First-principles data

[r2SCAN+rVV10] Cd₆Te₇Zn (space group R3m, No. 160): calculated minimum direct band gap = 1.152 eV
[DD-RSH-CAM] zinc-blende magnesium selenide: calculated minimum direct band gap = 4.283 eV; vs experiment: band gap 4.0 eV (zincblende)
[r2SCAN+D3(BJ)] Bi₃P₄S₄Sb (space group P1, No. 1) (remark: doubtful: the reference from which the result counts may be unsound): mixing energy relative to SbPS and BiPS in the P1 structure = -9.715 meV per atom
[PET-MAD-S 1.6 (machine-learned potential)] θ-TaN (space group P-6m2), +0.75% biaxial strain in the (10-10) plane: strain energy = 2.533 meV per atom, average of the two in-plane principal stresses (tension taken as positive) = 4.821 GPa
[DFT-PBEsol] AgRbS₂Zn (space group C2/c, No. 15) (remark: without LO-TO splitting): top zone-centre optical mode = 335 cm⁻¹
[DFT-PBEsol] AgCuAl (space group I4mm): DOS near EF (about ±0.2 eV) = 0.224 states/eV per atom, average Fermi velocity = 10.96 10⁵ m/s, GH = 31.79 GPa, VRH Young's modulus = 88.16 GPa, elastic constant C11 = 140.8 GPa, elastic constant C12 = 136.5 GPa
[DFT (r2SCAN)] Al₂InP₃ (space group I4̄m2, No. 119), at 2 GPa: atomic volume = 21.6 Å3/atom
[LAK] ordered Cd₀.₈Zn₀.₂Se₀.₂Te₀.₈ (space group R3m, No. 160): calculated minimum direct band gap = 1.062 eV